| compound | symmetry | experiment | method | result |
|---|---|---|---|---|
| Zn<sub>2</sub>Ag<sub>2</sub>O<sub>5</sub> | P1, no. 1 | - | r2SCAN meta-GGA | D<sub>calc</sub> 5.82 g/cm³; decomposition energy (negative if stable) 42 meV per atom; atomisation energy per atom 3.30 eV atom⁻¹; density of states at the Fermi level 0.19 per eV per atom |
| Co<sub>3</sub>Se<sub>4</sub> | Cmmm, no. 65 | Co3Se4 (bornhardtite, Fd-3m): density 6.17 g/cm³ | r2SCAN meta-GGA | D<sub>calc</sub> 6.37 g/cm³; decomposition energy (negative if stable) 153 meV per atom; atomisation energy per atom 3.66 eV atom⁻¹; density of states at the Fermi level 0.56 per eV per atom |
| Nb5N4 | Pmn21 | - | r2SCAN meta-GGA | D<sub>calc</sub> 8.28 g/cm³; decomposition energy (negative if stable) 52 meV per atom; atomisation energy per atom 6.89 eV atom⁻¹; density of states at the Fermi level 0.27 per eV per atom |
| RuCuO<sub>3</sub> | Im-3, no. 204 | - | r²SCAN+U | D<sub>calc</sub> 7.00 g/cm³; decomposition energy (negative if stable) 89 meV per atom; density of states at the Fermi level 0.26 per eV per atom |